Within HSE06 hybrid DFT, an O vacancy defect near the Si(001)–nitrided SiO2 interface (at a depth of 1.1 Å in amorphous SiO2 from interface 1, 2-fold coordinated by Si) (remark: one site in one model; this method missed its lab check) is found to have an isotropic part of the 29Si hyperfine tensor at the atom with the largest spin, charge state +1 of -1068.3 MHz.

Within HSE06 hybrid DFT, an O vacancy near the SiO2/strained-Si0.75Ge0.25(110) interface, strain set by Si (at a depth of 2.4 Å in amorphous SiO2 from interface 1, 2-fold coordinated by Si) (remark: one site in one model; this method missed its lab check) is found to have an isotropic part of the 29Si hyperfine tensor at the atom with the largest spin, charge state +1 of -1110.3 MHz.